Computed values

cubic Gd2Rh6BC in Fm-3m | LDA+U | DOS within ~0.2 eV of E_F: 0.533 states/eV per atom | degree of spin polarisation around E_F: 4.46 % | largest atomic spin magnetic moment: 6.897 μ_B
trigonal SnGe in P-3m1 | r2SCAN | DOS within ~0.2 eV of E_F: 0.189 states/eV per atom | average Fermi velocity: 4.439 10⁵ m/s
SrPbP in P4/nmm | HSE06 | DOS within ~0.2 eV of E_F: 0.228 states/eV per atom | polycrystalline shear modulus in the Voigt-Reuss-Hill approximation: 23.71 GPa | Hill Young's modulus E_H: 59.63 GPa | stiffness matrix element C11: 69.36 GPa | stiffness matrix element C12: 43.89 GPa | stiffness matrix element C13: 14.61 GPa
rhombohedral Ba2PdCuAl6 in R-3m | rev-vdW-DF2 | DOS within ~0.2 eV of E_F: 0.286 states/eV per atom